Computed values

We ran HSE06 on the BiGaO<sub>3</sub>(001) surface (Pcca) (19.8 Å film) and found that its calculated E<sub>g</sub> is 3.05 eV.

When the TaCo<sub>4</sub>Ga<sub>3</sub>(100) surface (I4/mmm) (6.1 Å film) is calculated with PBEsol+DMFT, the long-time d-shell moment in the paramagnet (maximum over sites) is 0.426 μB, the largest unscreened (instantaneous) d-shell local moment is 1.483 μB and the QP mass enhancement is 1.601.

We ran PBEsol+D3 on BGe<sub>5</sub>N<sub>8</sub> (Cc) (middle pair) (remark: doubtful: it includes the strain energy of another functional's geometry) and found that its pair interaction energy E<sub>int</sub> (negative values indicate attraction) is -0.697 eV.

We ran r2SCAN on a (10-11) film of RhPt (about 9 Å thick ({533} on the underlying cubic axes), with Co for the outermost Pt) (remark: doubtful) and found that its work function φ is 4.82 eV.

We ran HSE12s on the HfTaC<sub>2</sub>(100) surface (P4/nmm) (4.8 Å film) and found that its DOS within ~0.2 eV of E<sub>F</sub> is 0.256 states/eV per atom.

When ScPdSn (P-62m) is calculated with PBEsol, the volume per atom is 19.0 Å3/atom.

We ran PBEsol on Ti<sub>5</sub>MnPt<sub>6</sub> (Immm) and found that its incompressibility is 209 GPa.

We ran GLLB-SC on the ordered BaSe<sub>0.5</sub>Te<sub>0.5</sub>(110) surface (P4/mmm) (10.1 Å film) and found that its calculated E<sub>g</sub> is 3.71 eV.

We ran r2SCAN on Ni<sub>Nb</sub> in NbAu<sub>2</sub> (P6/mmm) (1 in 9) and found that its lattice parameter a is 4.658 Å, its c is 2.730 Å, its average distance from the dopant site to its 14 nearest neighbors is 2.967 Å and its relative change in volume per atom is -0.620 %.

When the Zr<sub>5</sub>MoRh<sub>4</sub>(110) surface (P4/mmm) (9.3 Å film) is calculated with r2SCAN, the average nearest-neighbor distance is 2.715 Å, the film thickness (nucleus to nucleus) is 7.135 Å and the minimum interatomic distance is 2.607 Å.

When YScAl<sub>2</sub>N<sub>4</sub> (R3m) is calculated with r2SCAN, the lattice parameter a is 3.108 Å and the c is 30.42 Å.

When the MnFeB<sub>2</sub>(010) surface (Amm2) (7.2 Å film) is calculated with HSE06, the work function φ is 4.02 eV.

We ran PBEsol on the IrPt(001) surface (I4<sub>1</sub>/amd) (15.5 Å film) and found that its DOS within ~0.2 eV of E<sub>F</sub> is 1.221 states/eV per atom.

When TiNbMoZn (P4mm) is calculated with PBEsol, the θ<sub>D</sub>^el is 352.5 K.

When the (010) surface plane of lead(II) titanate (PbTiO<sub>3</sub>) (C2/m) (7.6 Å film) is calculated with r2SCAN, the E<sub>vac</sub> − E<sub>VBM</sub> is 5.31 eV. Measurements on PbTiO3 (P4mm) find an ionisation energy of 6.9 eV (valence band maximum relative to vacuum).

We ran PBEsol on BaIrGaO6 (P312) and found that its DOS within ~0.2 eV of E<sub>F</sub> is 0.718 states/eV per atom, its polycrystalline shear modulus in the Voigt-Reuss-Hill approximation is 30.46 GPa, its E<sub>VRH</sub> is 81.91 GPa, its elastic modulus C<sub>11</sub> is 176.4 GPa, its elastic modulus C<sub>12</sub> is 98.58 GPa and its elastic modulus C<sub>13</sub> is 54.11 GPa.